formula, system, method, Ir-C distance to the leaving ligand in the reactant [Å], total Wiberg-Mayer bond order to the leaving ligand, relaxed force constant of the bond that breaks [N/m], Bader charge on the leaving ligand in the reactant [e], electronic dissociation energy to unrelaxed fragments [kJ/mol]
the gas-phase reaction Ir(thd)(CO)2 → Ir(thd)(CO) + CO, "thd: 2,2,6,6-tetramethyl-3,5-heptanedionato", PBE0-D3(BJ), 1.832, 1.16, 455, -0.14, 335
the gas-phase reaction IrCp(CO)(PH3) → IrCp(PH3) + CO, -, PBE0-D3(BJ), 1.823, 1.24, 477, -0.27, 343
gas-phase reaction IrCp(CO)(NH3) → IrCp(NH3) + CO, -, PBE0-D3(BJ), 1.806, 1.37, 493, -0.34, 335
gas-phase reaction IrCp(C2Me2)(CO) → IrCp(C2Me2) + CO, C2Me2: 2-butyne, PBE0-D3(BJ), 1.809, 1.26, 472, -0.22, 342